Calculated properties

compound & system & theory & remark & Be 1s BE shift referenced to the beryllium-on-silicon defect with charge -2 [eV] \\
\hline
4H-SiC & Be$_\text{Si}$-O$_\text{i}$, 4H polytype, charge 0, on the Si site with 4 C at 1.89 to 1.90 Å, atom: Be with 1 O at 1.50 Å and 2 C at 1.71 Å, part of the defect & HSE06 ΔSCF on r2SCAN geometries & such values missed their lab check, which had only other elements & 1.63 \\